ordered CsCuS$_{0.5}$Se$_{0.5}$(010) surface [No. 38], 5.4 Å film
functional: r²SCAN
electron affinity (EA): 0.53 eV

Sc$_{2}$Sr$_{2}$BaO$_{6}$(101) surface [No. 139], 12.0 Å film
functional: r2SCAN+D3(BJ)-ATM
electron affinity (EA): 1.62 eV

AuRbC$_{2}$(110) surface [No. 123], 6.3 Å film
functional: HSE12+SOC
electron affinity (EA): 2.09 eV

ordered CdS$_{0.5}$Se$_{0.5}$(110) surface [No. 122], 4.2 Å film
functional: vdW-DF-cx
electron affinity (EA): 3.69 eV

MgCa$_{4}$Te$_{5}$(11$\bar{2}$0) surface [No. 166], 6.6 Å film
functional: HSEsol
electron affinity (EA): 2.91 eV

CdBr2 [R-3m], sheet, 4 layers
functional: HSE06+D3
electron affinity (EA): 3.88 eV

MnLiF$_{4}$(010) surface [No. 14], 4.6 Å film
functional: HSEsol
electron affinity (EA): 4.62 eV

HfAg$_{2}$Cl$_{6}$, ultrathin sheet
functional: BEEF-vdW
electron affinity (EA): 4.47 eV

GaAl4As5 [I-4m2], (100) surface, 4.0 Å film
functional: GGA-PBEsol
electron affinity (EA): 3.80 eV

La2SnI2 [P-3m1], sheet, 3 layers
functional: DFT-LDA
electron affinity (EA): 4.67 eV

TiGeO$_{4}$(110) surface [No. 12], 10.5 Å film
functional: r²SCAN
electron affinity (EA): 4.72 eV

PbTlBr$_{3}$(100) surface [No. 63], 8.7 Å film
functional: GGA-PBEsol
electron affinity (EA): 3.28 eV